Computed values

r²SCAN run on amorphous In-Ga-Zn oxide (In:Ga:Zn = 10:1:1), O atom (bonded to 4 In; 3.17 Å from the defect) at an O vacancy holding one H (charge +1; as H on metal; the missing O was bonded to 3 In and 1 Zn; nearest metals In at 2.2 Å, In at 2.3 Å, Zn at 2.7 Å, In at 2.7 Å and Zn at 3.6 Å) (remark: not checked against measurements; a learned potential made the glass; without the cell's charged background, about 0.2 eV higher per unit of positive charge; with the core hole its sign may differ) finished: ΔE_B(O 1s, initial state) with respect to the pristine-film O average = 0.20 eV, initial-state contribution to the O 1s binding energy shift, referenced to the same atom with no defect present = -0.06 eV
r²SCAN run on amorphous In-Zn mixed oxide with a molar In-to-Zn ratio of 5:1, O atom (bonded to 2 In and 1 Zn; 1.75 Å from the defect) at interstitial H (charge +1; as a hydroxyl; nearest metals Zn at 2.4 Å, In at 2.6 Å, Zn at 2.7 Å, In at 2.7 Å and In at 2.8 Å) (remark: not checked against measurements; a learned potential made the glass; without the cell's charged background, about 0.2 eV higher per unit of positive charge; with the core hole its sign may differ) finished: ΔE_B(O 1s, initial state) with respect to the pristine-film O average = 0.01 eV, initial-state contribution to the O 1s binding energy shift, referenced to the same atom with no defect present = 0.19 eV
r²SCAN run on non-crystalline In–Ga–Zn oxide with [In]:[Ga]:[Zn] = 3:2:1, O atom (bonded to 1 In and 2 Zn; 3.81 Å from the defect) at interstitial H (charge -1; as a hydroxyl; nearest metals Ga at 2.4 Å, Ga at 2.5 Å, Zn at 2.5 Å, In at 2.7 Å and In at 2.7 Å) (remark: not checked against measurements; a learned potential made the glass; it may ionize in a larger cell; metals trap two of the electrons, and in HSE06 such forms are almost never as stable as charge +1; without the cell's charged background, about 0.2 eV higher per unit of positive charge; with the core hole its sign may differ) finished: ΔE_B(O 1s, initial state) with respect to the pristine-film O average = -0.14 eV, initial-state contribution to the O 1s binding energy shift, referenced to the same atom with no defect present = 0.48 eV
r²SCAN run on amorphous In-Zn mixed oxide with a molar In-to-Zn ratio of 2:1, O atom (neighbours In at 2.04 Å (which has 5 O), In at 2.16 Å (5 O), In at 2.17 Å (5 O)), quenched, defect-free, sample ID 7 (remark: not checked against measurements; a learned potential made the glass) finished: ΔE_B(O 1s, initial state) with respect to the pristine-film O average = -0.05 eV
r²SCAN run on non-crystalline In–Ga–Zn oxide with [In]:[Ga]:[Zn] = 1:2:1, O atom (bonded to 1 In, 2 Ga and 1 Zn; 2.92 Å from the defect) at an O vacancy holding two H (charge +2; as one H on metal and a hydroxyl; the missing O was bonded to 1 In, 1 Ga and 1 Zn; nearest metals Zn at 1.9 Å, Ga at 2.1 Å, In at 2.9 Å, Ga at 3.3 Å and Ga at 3.3 Å) (remark: not checked against measurements; a learned potential made the glass; without the cell's charged background, about 0.2 eV higher per unit of positive charge; with the core hole its sign may differ) finished: ΔE_B(O 1s, initial state) with respect to the pristine-film O average = 0.18 eV, initial-state contribution to the O 1s binding energy shift, referenced to the same atom with no defect present = -0.10 eV
r²SCAN run on amorphous In-Zn oxide (In:Zn = 1:2), O atom (bonded to 1 In and 3 Zn; 3.37 Å from the defect) at an O vacancy holding one H (charge +1; as H on metal; the missing O was bonded to 1 In and 3 Zn; nearest metals Zn at 1.9 Å, Zn at 2.0 Å, In at 2.3 Å, Zn at 2.6 Å and Zn at 3.4 Å) (remark: not checked against measurements; a learned potential made the glass; without the cell's charged background, about 0.2 eV higher per unit of positive charge; with the core hole its sign may differ) finished: ΔE_B(O 1s, initial state) with respect to the pristine-film O average = -0.11 eV, initial-state contribution to the O 1s binding energy shift, referenced to the same atom with no defect present = -0.27 eV
r²SCAN run on amorphous In-Ga-Zn oxide (In:Ga:Zn = 2:3:1), O atom (bonded to 2 Ga and 1 Zn; 1.89 Å from the defect) at interstitial H (charge +1; as a hydroxyl; nearest metals Ga at 2.4 Å, In at 2.5 Å, Ga at 2.5 Å, Ga at 2.8 Å and Ga at 3.0 Å) (remark: not checked against measurements; a learned potential made the glass; includes a lasting rearrangement of the glass; without the cell's charged background, about 0.2 eV higher per unit of positive charge; with the core hole its sign may differ) finished: ΔE_B(O 1s, initial state) with respect to the pristine-film O average = 0.08 eV, initial-state contribution to the O 1s binding energy shift, referenced to the same atom with no defect present = 0.26 eV
r²SCAN run on amorphous Ga-Zn mixed oxide with a molar Ga-to-Zn ratio of 5:1, O atom (neighbours Ga at 1.87 Å (which has 5 O), Ga at 1.90 Å (3 O), Ga at 1.91 Å (3 O); 2.25 Å from the defect) at an O vacancy with one H 2.8 Å away (charge -1; as H on metal; the missing O was bonded to 3 Ga; the metals nearest to the vacant site are Ga at 1.5 Å, Ga at 1.6 Å, Ga at 2.3 Å, Ga at 2.9 Å and Ga at 3.1 Å) (remark: not checked against measurements; a learned potential made the glass; metals trap two of the electrons; without the cell's charged background, about 0.2 eV higher per unit of positive charge; with the core hole its sign may differ) finished: ΔE_B(O 1s, initial state) with respect to the pristine-film O average = -0.49 eV, initial-state contribution to the O 1s binding energy shift, referenced to the same atom with no defect present = -0.45 eV
r²SCAN run on non-crystalline In–Ga–Zn oxide with [In]:[Ga]:[Zn] = 1:4:1, O atom (bonded to 2 Ga and 1 Zn; 2.88 Å from the defect) at an O vacancy with one H 2.5 Å away (charge +1; as H on metal; the missing O was bonded to 3 Ga; the metals nearest to the vacant site are Ga at 1.8 Å, Ga at 2.2 Å, Ga at 2.3 Å, Zn at 2.8 Å and Ga at 3.1 Å) (remark: not checked against measurements; a learned potential made the glass; without the cell's charged background, about 0.2 eV higher per unit of positive charge; with the core hole its sign may differ) finished: ΔE_B(O 1s, initial state) with respect to the pristine-film O average = -0.04 eV, initial-state contribution to the O 1s binding energy shift, referenced to the same atom with no defect present = -0.13 eV
r²SCAN run on amorphous Ga-Zn mixed oxide with a molar Ga-to-Zn ratio of 2:1, O atom (bonded to 2 Ga and 1 Zn; 2.65 Å from the defect) at an O vacancy (charge +2; the missing O was bonded to 2 Ga and 2 Zn; nearest metals Ga at 2.2 Å, Zn at 2.4 Å, Ga at 2.4 Å, Zn at 2.7 Å and Zn at 2.8 Å) (remark: not checked against measurements; a learned potential made the glass; without the cell's charged background, about 0.2 eV higher per unit of positive charge; with the core hole its sign may differ) finished: ΔE_B(O 1s, initial state) with respect to the pristine-film O average = 0.24 eV, initial-state contribution to the O 1s binding energy shift, referenced to the same atom with no defect present = 0.56 eV
r²SCAN run on amorphous In-Ga-Zn oxide (In:Ga:Zn = 3:1:2), O atom (bonded to 2 In and 2 Zn; to 1 In and 3 Zn without the defect; 2.88 Å from the defect) at an O vacancy (charge +2; the missing O was bonded to 2 In, 1 Ga and 1 Zn; nearest metals In at 1.9 Å, Ga at 2.0 Å, In at 2.6 Å, In at 2.9 Å and Zn at 3.2 Å) (remark: not checked against measurements; a learned potential made the glass; includes a lasting rearrangement of the glass; without the cell's charged background, about 0.2 eV higher per unit of positive charge; with the core hole its sign may differ) finished: ΔE_B(O 1s, initial state) with respect to the pristine-film O average = 0.17 eV, initial-state contribution to the O 1s binding energy shift, referenced to the same atom with no defect present = -0.23 eV
r²SCAN run on amorphous In-Ga-Zn oxide (In:Ga:Zn = 1:1:2), O atom (bonded to 1 Ga and 2 Zn; 3.22 Å from the defect) at an O vacancy (charge +2; the missing O was bonded to 1 Ga and 3 Zn; nearest metals Zn at 2.1 Å, Zn at 2.3 Å, Ga at 2.9 Å, Zn at 2.9 Å and Zn at 3.4 Å) (remark: not checked against measurements; a learned potential made the glass; without the cell's charged background, about 0.2 eV higher per unit of positive charge; with the core hole its sign may differ) finished: ΔE_B(O 1s, initial state) with respect to the pristine-film O average = -0.08 eV, initial-state contribution to the O 1s binding energy shift, referenced to the same atom with no defect present = 0.21 eV
r²SCAN run on amorphous Ga-Zn oxide (Ga:Zn = 1:2), O atom (bonded to 1 Ga and 3 Zn; 2.70 Å from the defect) at interstitial H (charge -1; as a hydroxyl; nearest metals Zn at 2.4 Å, Zn at 2.6 Å, Zn at 2.6 Å, Zn at 2.6 Å and Zn at 2.7 Å) (remark: not checked against measurements; a learned potential made the glass; metals trap two of the electrons, and in HSE06 such forms are almost never as stable as charge +1; includes a lasting rearrangement of the glass; without the cell's charged background, about 0.2 eV higher per unit of positive charge; with the core hole its sign may differ) finished: ΔE_B(O 1s, initial state) with respect to the pristine-film O average = 0.56 eV, initial-state contribution to the O 1s binding energy shift, referenced to the same atom with no defect present = -0.08 eV
r²SCAN run on non-crystalline In–Ga–Zn oxide with [In]:[Ga]:[Zn] = 3:1:1, O atom (bonded to 2 In and 1 Ga; 3.19 Å from the defect) at an O vacancy holding two H (charge +2; as one H on metal and a hydroxyl; the missing O was bonded to 3 In and 1 Zn; nearest metals In at 2.1 Å, In at 2.2 Å, Zn at 2.7 Å, In at 2.7 Å and Zn at 2.9 Å) (remark: not checked against measurements; a learned potential made the glass; without the cell's charged background, about 0.2 eV higher per unit of positive charge; with the core hole its sign may differ) finished: ΔE_B(O 1s, initial state) with respect to the pristine-film O average = -0.03 eV, initial-state contribution to the O 1s binding energy shift, referenced to the same atom with no defect present = -0.01 eV
r²SCAN run on amorphous In-Ga mixed oxide with a molar In-to-Ga ratio of 2:1, O atom (bonded to 2 In and 1 Ga; 2.84 Å from the defect) at interstitial H (charge +1; as a hydroxyl; nearest metals In at 2.3 Å, Ga at 2.4 Å, Ga at 2.7 Å, In at 3.0 Å and In at 3.2 Å) (remark: not checked against measurements; a learned potential made the glass; without the cell's charged background, about 0.2 eV higher per unit of positive charge; with the core hole its sign may differ) finished: ΔE_B(O 1s, initial state) with respect to the pristine-film O average = -0.61 eV, initial-state contribution to the O 1s binding energy shift, referenced to the same atom with no defect present = -0.01 eV
r²SCAN run on amorphous Ga₂O₃ (a-Ga₂O₃), O atom (bonded to 3 Ga; to 4 Ga without the defect; 2.36 Å from the defect) at an O vacancy (charge 0; the missing O was bonded to 3 Ga; nearest metals Ga at 1.6 Å, Ga at 1.7 Å, Ga at 1.8 Å, Ga at 3.2 Å and Ga at 3.4 Å) (remark: not checked against measurements; a learned potential made the glass; with the core hole its sign may differ) finished: ΔE_B(O 1s, initial state) with respect to the pristine-film O average = 0.20 eV, initial-state contribution to the O 1s binding energy shift, referenced to the same atom with no defect present = 0.01 eV